Computed values

Ba2CuZn2P3 (space group P63/mmc) by DFT (r2SCAN) => static permittivity 20
Rh$_{3}$Mg$_{2}$Sc (space group P$\bar{3}$m1) by DFT (r2SCAN) => electron phonon coupling lambda 0.13, three lowest branches share of lambda 33 %, superconducting temperature 0.00 K, superconducting temperature anisotropic 0.00 K, Sommerfeld coefficient with phonon enhancement 6.4 mJ/(K² mol of formula units), states of both spins at Fermi level 0.40 per eV per atom
rhombohedral ZnTi(SO4)3 (space group R3c, no. 161) by DFT (r2SCAN) (remark: signs depend on the cell's orientation) => ions' part of the Pockels coefficient (r13) -3.80 pm/V, ions' part of the Pockels coefficient (r33) 2.95 pm/V, ions' part of the Pockels coefficient (r22) -2.22 pm/V, ions' part of the Pockels coefficient (r51) -0.63 pm/V
FeP4 (space group C2221) by DFT (r2SCAN) (remark: signs depend on the cell's orientation) => piezoelectric strain coefficient (d14) -1.7 pC/N, piezoelectric strain coefficient (d25) -2.9 pC/N, piezoelectric strain coefficient (d36) 0.9 pC/N